Calculated properties

| Compound | Symmetry | System | Method | Remark | Surface energy [J/m²] |
|---|---|---|---|---|---|
| MgHfPt2Sb2 | I-42d | (110) facet, film 4.5 angstroms in thickness | r2SCAN meta-GGA | - | 1.2 |
| Ti2Sn | I4/mmm | (001) facet, film 4.5 angstroms in thickness | r2SCAN meta-GGA | - | 2.5 |
| FrZnAs | P-6m2 | (11-20) surface, 4.2 Å film | r2SCAN+SOC | doubtful: it includes the strain energy of another functional's geometry | 0.3 |
| V2Rh3 | Immm | (110) surface, 4.3 Å film | PET-OMAD-S (machine-learned potential) | - | 2.0 |
| AgCu | Cmmm | (001) facet, film 6.9 angstroms in thickness | GGA-PBEsol | - | 1.4 |
| monoclinic GeO2 | - | (001) facet, film 4.4 angstroms in thickness | GGA-PBEsol | - | 1.5 |
| BaPdGeSi2 | I4mm | (100) facet, film 4.4 angstroms in thickness | GGA-PBEsol | - | 0.9 |
| Ca3Mg4Sc | P4/mmm | (110) facet, film 8.0 angstroms in thickness | HSE06 hybrid DFT | doubtful: it includes the strain energy of another functional's geometry | 0.7 |
| ScMn2Ga4 | I4/mmm | (101) facet, film 7.9 angstroms in thickness | MACE-MPA-0 (machine-learned potential) | - | 1.2 |
| LiUN2 | I41/amd | (001) facet, film 5.5 angstroms in thickness | GGA-PBEsol | - | 0.9 |
| IrIn2 | I4/mcm | (101) facet, film 4.3 angstroms in thickness | HSE03+SOC | doubtful: it includes the strain energy of another functional's geometry | 0.9 |
| BaCuPS4 | I-4 | (100) facet, film 13.5 angstroms in thickness | PET-OMat-S (machine-learned potential) | - | 0.1 |
| Sc4PtIn3 | P4/mmm | (110) facet, film 6.8 angstroms in thickness | AM05 | doubtful: it includes the strain energy of another functional's geometry | 1.2 |
| FePt3Ga | C2/c | (010) surface, 7.2 Å film | HSE06 hybrid DFT | doubtful: it includes the strain energy of another functional's geometry | 1.9 |
| Au3SnSb2 | I4/mmm | (100) surface, 8.0 Å film | vdW-DF2 | doubtful: it includes the strain energy of another functional's geometry | 0.4 |
| Mo6Ag | Fmmm | (100) facet, film 7.8 angstroms in thickness | r2SCAN+SOC | doubtful: it includes the strain energy of another functional's geometry | 2.8 |
| Y3Ni2CuAl3 | P-62m | (10-10) surface, 18.1 Å film | r2SCAN meta-GGA | - | 1.6 |
| Ca3N2 | P-3m1 | (10-11) facet, film 8.9 angstroms in thickness | GGA-PBEsol | - | 0.7 |
| Ir3Cu2 | R-3m | (10-11) surface, 9.2 Å film | BEEF-vdW | doubtful: it includes the strain energy of another functional's geometry | 2.4 |
| La3Cu2Sn2 | Immm | (100) surface, 10.9 Å film | HSE06 hybrid DFT | doubtful: it includes the strain energy of another functional's geometry | 1.1 |
| α-Li2O | - | (110) facet, film 11.3 angstroms in thickness | vdW-DF3-opt1 | doubtful: it includes the strain energy of another functional's geometry | 1.1 |
| CaMg5Ag2 | Immm | (010) facet, film 13.0 angstroms in thickness | r2SCAN meta-GGA | - | 0.8 |
| TaIr2 | Cmmm | (010) surface, 18.0 Å film | GGA-PBEsol | - | 3.4 |
| Ta3Si | I-4 | (110) facet, film 14.4 angstroms in thickness | optB88-vdW | doubtful: it includes the strain energy of another functional's geometry | 2.5 |